DFT results

Formula	Symmetry	System	Functional	Remark	Result
wurtzite boron phosphide	-	under biaxial strain of -1% in the (0001) plane	DFT-PBE	-	E_strained − E_unstrained 3.524 meV per atom; average in-plane normal stress (+ tensile, − compressive) -4.772 GPa
NaCl-type calcium sulfide	-	under biaxial strain of +1.6% in the (111) plane	DFT-PBEsol	-	E_strained − E_unstrained 4.034 meV per atom; average in-plane normal stress (+ tensile, − compressive) 1.788 GPa
tetragonal B2NAs	P-4m2	under uniaxial strain of +3% in the [110] direction, other dimensions fixed	revPBE	-	E_strained − E_unstrained 9.678 meV per atom; uniaxial stress σ (positive in tension) 10.55 GPa
tetragonal B2NP	P-4m2	uniaxial [001] strain of +0.5%	DFT (LDA)	-	E_strained − E_unstrained 0.323 meV per atom; uniaxial stress σ (positive in tension) 2.419 GPa
rock-salt lead telluride	Fm-3m	under biaxial strain of +1% in the (001) plane	DFT-PBE	-	E_strained − E_unstrained 2.270 meV per atom; average in-plane normal stress (+ tensile, − compressive) 1.027 GPa
zinc-blende gallium antimonide	-	uniaxial [001] strain of -2%	LAK	-	E_strained − E_unstrained 2.779 meV per atom; uniaxial stress σ (positive in tension) -1.468 GPa
cubic beryllium telluride	F-43m	under biaxial strain of -1.6% in the (001) plane	PBEsol+D3	-	E_strained − E_unstrained 3.884 meV per atom; average in-plane normal stress (+ tensile, − compressive) -1.784 GPa
trigonal AlB2N2P	P3m1	under biaxial strain of -2% in the (0001) plane	DFT-r2SCAN	-	E_strained − E_unstrained 12.24 meV per atom; average in-plane normal stress (+ tensile, − compressive) -10.22 GPa
alpha-MgH2	P42/mnm	+2.25% shear strain between [001] and [100]	AM05	-	E_strained − E_unstrained 0.573 meV per atom; shear stress τ 0.793 GPa
3C-silicon carbide	F-43m	uniaxial [001] strain of +1%	PET-OMAD-S (machine-learned potential)	-	E_strained − E_unstrained 0.996 meV per atom; uniaxial stress σ (positive in tension) 3.075 GPa
wurtzite cadmium sulfide	P63mc	under biaxial strain of +1% in the (0001) plane	MS2	-	E_strained − E_unstrained 1.292 meV per atom; average in-plane normal stress (+ tensile, − compressive) 0.846 GPa
trigonal ordered In0.5Al0.5P	P3m1	under biaxial strain of +0.8% in the (0001) plane	MACE-MPA-0 (machine-learned potential)	-	E_strained − E_unstrained 1.602 meV per atom; average in-plane normal stress (+ tensile, − compressive) 1.346 GPa
tetragonal Ge2Si	I41/amd	under biaxial strain of +2% in the (001) plane	LAK	-	E_strained − E_unstrained 8.424 meV per atom; average in-plane normal stress (+ tensile, − compressive) 2.878 GPa
zinc-blende aluminum arsenide	F-43m	under uniaxial strain of +1% in the [111] direction, other dimensions fixed	GFN1-xTB (tight binding)	-	E_strained − E_unstrained 0.772 meV per atom; uniaxial stress σ (positive in tension) 1.142 GPa
ZnAl2O4 spinel	Fd-3m	+0.8% uniaxial strain along [001]	PET-OMat-S (machine-learned potential)	-	E_strained − E_unstrained 0.361 meV per atom; uniaxial stress σ (positive in tension) 1.496 GPa
body-centered cubic molybdenum	-	applied [001]–[110] shear of +1.5%	DFT-PBEsol	doubtful	E_strained − E_unstrained 1.319 meV per atom
trigonal GaAlBAs3	P3m1	under biaxial strain of +3% in the (11-20) plane	DFT-PBEsol	-	E_strained − E_unstrained 19.63 meV per atom; average in-plane normal stress (+ tensile, − compressive) 5.054 GPa
wurtzite InN	P63mc	+2.4% biaxial strain in the (0001) plane	TPSS	-	E_strained − E_unstrained 11.83 meV per atom; average in-plane normal stress (+ tensile, − compressive) 5.119 GPa
CaF2	Fm-3m	+4.5% biaxial strain in the (001) plane, other dimensions held	PET-OMat-S (machine-learned potential)	-	E_strained − E_unstrained 31.13 meV per atom; average in-plane normal stress (+ tensile, − compressive) 7.144 GPa
BN	F-43m	+3% biaxial strain in the (001) plane	DFT-r2SCAN	-	E_strained − E_unstrained 28.22 meV per atom; average in-plane normal stress (+ tensile, − compressive) 24.88 GPa
tetragonal TiSi2C3	I-4m2	under biaxial strain of +1% in the (001) plane	DFT-PBEsol	-	E_strained − E_unstrained 2.175 meV per atom; average in-plane normal stress (+ tensile, − compressive) 3.275 GPa
cubic Laves phase HfW2	-	uniaxial [111] strain of -1%	PET-OMAD-S (machine-learned potential)	-	E_strained − E_unstrained 1.340 meV per atom; uniaxial stress σ (positive in tension) -2.373 GPa
sphalerite-type cadmium selenide	-	under biaxial strain of +0.8% in the (111) plane	PET-MAD-S 1.6+D3(BJ) (machine-learned potential)	-	E_strained − E_unstrained 0.931 meV per atom; average in-plane normal stress (+ tensile, − compressive) 0.652 GPa
wurtzite gallium nitride	P63mc	under biaxial strain of -1% in the (0001) plane	Tersoff (force field)	-	E_strained − E_unstrained 3.042 meV per atom; average in-plane normal stress (+ tensile, − compressive) -4.333 GPa
trigonal TiSiC2	P3m1	uniaxial [1-100] strain of +1%	DFT-PBE	-	E_strained − E_unstrained 0.908 meV per atom; uniaxial stress σ (positive in tension) 2.433 GPa
rhombohedral germanium carbide	R-3m	under biaxial strain of +2.4% in the (0001) plane	MACE-MPA-0 (machine-learned potential)	-	E_strained − E_unstrained 17.15 meV per atom; average in-plane normal stress (+ tensile, − compressive) 8.573 GPa
rhombohedral AlBNAs	R3m	(0001)-plane biaxial strain: -3%, cell clamped out of plane	DFT-PBEsol	-	E_strained − E_unstrained 30.58 meV per atom; average in-plane normal stress (+ tensile, − compressive) -13.61 GPa
Mg2SiO4	Fd-3m	+1.6% biaxial strain in the (001) plane, other dimensions held	rigid-ion Morse (force field)	-	E_strained − E_unstrained 6.135 meV per atom; average in-plane normal stress (+ tensile, − compressive) 6.053 GPa
tetragonal ordered Sn0.25Si0.75	P-4m2	(001)-plane biaxial strain: +1.5%, cell clamped out of plane	DFT-PBEsol	-	E_strained − E_unstrained 5.407 meV per atom; average in-plane normal stress (+ tensile, − compressive) 2.510 GPa
cubic perovskite CsCdF3	Pm-3m	+2% biaxial strain in the (001) plane, other dimensions held	PET-OMat-S (machine-learned potential)	-	E_strained − E_unstrained 5.524 meV per atom; average in-plane normal stress (+ tensile, − compressive) 2.188 GPa
cubic boron arsenide	-	under uniaxial strain of +3.6% in the [111] direction, other dimensions fixed	PBE+D3	-	E_strained − E_unstrained 16.98 meV per atom; uniaxial stress σ (positive in tension) 10.58 GPa
cubic aluminum phosphide	-	under biaxial strain of -1% in the (001) plane	RPBE	-	E_strained − E_unstrained 1.756 meV per atom; average in-plane normal stress (+ tensile, − compressive) -1.294 GPa